{"formula": "Ru₂PtGa₃", "sg": "P4/mmm, No. 123", "xc": "r²SCAN", "volume [Å³ per atom]": 13.9}
{"formula": "CdIn7Se8", "sg": "P-6m2", "case": "close pair", "xc": "HSE06+D3(BJ)", "remark": "doubtful: it includes the strain energy of another functional's geometry", "interaction energy of the pair (negative for attraction) [eV]": -0.910}
{"formula": "MgAuSb", "sg": "I-4m2", "case": "under -2% of biaxial strain in the (001) plane", "xc": "optB88-vdW", "density of states within about 0.4 eV of the Fermi level [states/eV per atom]": 0.171}
{"formula": "B1 AgBr", "case": "(0 0 1) face, 14.2 Å film", "xc": "HSE06@PBE", "electron affinity [eV]": 4.28, "expt.": "AgBr (Fm-3m): electron affinity = 3.5 eV (p-type)"}
{"formula": "Cs₂NpBr₆", "sg": "Fm-3m, No. 225", "case": "(1 1 1) face, 19.0 Å film", "xc": "HISS", "electron affinity [eV]": 3.58}
{"formula": "rock-salt PbPo", "case": "(1 1 0) face, 13.9 Å film", "xc": "PET-MAD-S 1.6 (machine-learned potential)", "surface energy [J/m²]": 0.20}
{"formula": "YbCu2Si2", "case": "(100) film, about 8 Å thick, with Pt for the outermost Cu", "xc": "PBEsol", "work function [eV]": 4.36}
{"formula": "BaRhO6I", "sg": "P312", "xc": "mBEEF", "hole mass (harmonic mean over directions) [m_e]": 4.408}
{"formula": "InTeS₂", "sg": "R-3m, No. 166", "case": "(11-20) face, 3.8 Å film", "xc": "HSE06", "remark": "doubtful", "theoretical smallest direct gap [eV]": 0.651}
{"formula": "wurtzite-stannite Cu₂HgSiS₄", "case": "Te_Hg, 1 in 4", "xc": "HISS", "theoretical widest gap near the Fermi level [eV]": 1.192, "theoretical gap between filled and empty levels [eV]": 1.192, "net spin moment of the cell [μB]": 2, "largest spin moment on one atom [μB]": 0.629}
{"formula": "CoPd₂", "sg": "Immm, No. 71", "case": "(0 0 1) face, 12.1 Å film", "xc": "PBEsol", "work function [eV]": 4.73}
{"formula": "KInCl₃", "sg": "R-3, No. 148", "xc": "r²SCAN", "theoretical widest gap near the Fermi level [eV]": 2.578, "theoretical gap between filled and empty levels [eV]": 2.578}
{"formula": "MgPd₆Zn₅", "sg": "Cmmm, No. 65", "case": "(0 1 0) face, 12.3 Å film", "xc": "r2SCAN+D3(BJ)", "density of states within about 0.2 eV of the Fermi level [states/eV per atom]": 0.391}
{"formula": "NaBa₃Ta₂O₉", "sg": "P-3m1, No. 164", "case": "N_O (next to 2 Ta), 1 in 18", "xc": "PBEsol", "density of states within about 0.4 eV of the Fermi level [states/eV per atom]": 0.460}
{"formula": "Ti₄ZnGa₁₁", "sg": "P4mm, No. 99", "xc": "HISS", "density of states within about 0.4 eV of the Fermi level [states/eV per atom]": 0.216}
{"formula": "CsCl-type RuSi", "sg": "Pm-3m, No. 221", "case": "Ti_Si, 1 in 16", "xc": "PBEsol", "density of states within about 0.4 eV of the Fermi level [states/eV per atom]": 0.170}
{"formula": "SnTe₂", "sg": "P-3m1, No. 164", "case": "(0001) face, 22.8 Å film", "xc": "PBEsol", "mean distance to the nearest neighbour [Å]": 3.011, "distance between the film's outermost nuclei [Å]": 20.33, "shortest distance between two atoms [Å]": 2.972}
{"formula": "Pd2AgZn", "sg": "P4/mmm", "xc": "HSE06", "formation energy [eV per atom]": -0.49}
{"formula": "TiSnSe4", "sg": "P2/c", "case": "Te substituting for Se (next to 2 Sn and 1 Ti), 12.5% Te", "xc": "r2SCAN+rVV10", "theoretical gap between filled and empty levels [eV]": 0.000}
{"formula": "MgY₃Zn₄", "sg": "R-3m, No. 166", "case": "In_Mg, 1 in 4", "xc": "r2SCAN+rVV10", "density of states within about 0.4 eV of the Fermi level [states/eV per atom]": 0.544}
{"formula": "PtCu₂Al", "sg": "C2/m, No. 12", "case": "(0 1 0) face, 4.2 Å film", "xc": "r²SCAN", "mean distance to the nearest neighbour [Å]": 2.523, "distance between the film's outermost nuclei [Å]": 2.736, "shortest distance between two atoms [Å]": 2.505}
{"formula": "MnCo₅Ga₂", "sg": "I4/mmm, No. 139", "case": "(1 0 0) face, 8.0 Å film", "xc": "r²SCAN", "magnetic moment [μB per atom]": 1.36}
{"formula": "A15 V₃Pd", "xc": "HSE12s", "density of states within about 0.4 eV of the Fermi level [states/eV per atom]": 0.820}
{"formula": "Rh5Al", "sg": "P4/mmm", "xc": "MS-PBEl", "density of states within about 0.2 eV of the Fermi level [states/eV per atom]": 1.038}